Calculations on ZrBr3* on Al-terminated D0₂₃ (tI16) ZrAl3(110) with rev-vdW-DF2 yield a shortest bond between an Zr atom of the adsorbate and an Zr atom of the surface of 2.98 Å, a d_min(Zr–Al), adsorbate Zr to surface Al of 3.03 Å, a d_min(Br–Al), adsorbate Br to surface Al of 2.59 Å and a longest intra-adsorbate Zr-Br bond length of 2.68 Å.